First-principles data

crystal	system	method	remark	result
SnSSe (S-Sn-Se from the top) on PtSe2 in the AbC AbC stacking	sites labeled bottom to top, uppercase for anions and lowercase for cations, strained to the same lattice parameter	r2SCAN+rVV10	not checked against measurements	interlayer spacing between the facing atomic planes 3.071 Å; electrostatic potential step (vacuum above minus below) -154.4 mV; interlayer shear mode of rigid layers 15.8 cm-1; interlayer breathing mode of rigid layers 25.4 cm-1; electron transfer from the lower layer to the upper -3.87 ×10¹² cm⁻²
SnSSe (Se-Sn-S from the top) on HfSe2 in the AbC AbC stacking	sites labeled bottom to top, uppercase for anions and lowercase for cations, strained to the same lattice parameter	optB86b-vdW	not checked against measurements; sensitive to the choice of valence shells	interlayer spacing between the facing atomic planes 2.929 Å
ZrSSe (S-Zr-Se from the top) on SnSe2 in the AbC AbC stacking	sites labeled bottom to top, uppercase for anions and lowercase for cations, strained to the same lattice parameter	rev-vdW-DF2	not checked against measurements; sensitive to the choice of valence shells	interlayer spacing between the facing atomic planes 2.974 Å
SnS2 under HfSSe (Se-Hf-S from the bottom), AbC AcB-stacked bilayer	sites labeled bottom to top, uppercase for anions and lowercase for cations, strained to the same lattice parameter	optB86b-vdW	not checked against measurements; sensitive to the choice of valence shells	interlayer spacing between the facing atomic planes 3.068 Å
a bilayer of boron phosphide on MoSSe (Se-Mo-S from the bottom) in AbA Ba stacking	sites lettered from the bottom, anions in capitals, strained to a common lattice	optB86b-vdW	not checked against measurements; sensitive to the choice of valence shells	interlayer spacing between the facing atomic planes 3.423 Å
bilayer In2S3 in the α-In2Se3 structure with oppositely polarized layers (octahedral sides inward, AbBcA BaCcB stacking)	biaxial strain ε = +4%, site order: bottom to top, uppercase = anion	r2SCAN+rVV10	not checked against measurements	interlayer spacing between the facing atomic planes 2.886 Å; electrostatic potential step (vacuum above minus below) -26.9 mV; interlayer shear mode of rigid layers 17.5 cm-1; interlayer breathing mode of rigid layers 26.7 cm-1; mean electrostatic potential at the upper layer's atoms minus the lower's -25.7 mV; electron transfer from the lower layer to the upper -0.19 ×10¹² cm⁻²
180°-rotated CaBr2 homobilayer of CdI2 type in the AbC AcB stacking	stacking written from the bottom layer up, anion sites capitalized	optB86b-vdW	not checked against measurements; sensitive to the choice of valence shells	interlayer spacing between the facing atomic planes 3.140 Å
untwisted (0°) bilayer MgCl2 in the AbC BcA registry	stacking written from the bottom layer up, anion sites capitalized	r2SCAN+rVV10	-	interlayer spacing between the facing atomic planes 3.131 Å; interlayer shear mode of rigid layers 19.8 cm-1; interlayer breathing mode of rigid layers 42.4 cm-1
2L AlSe with GaSe-type layers in antiparallel orientation and AbbA BaaB registry	stacking written from the bottom layer up, anion sites capitalized	LDA	not checked against measurements	interlayer spacing between the facing atomic planes 3.202 Å; interlayer shear mode of rigid layers 14.5 cm-1; interlayer breathing mode of rigid layers 29.8 cm-1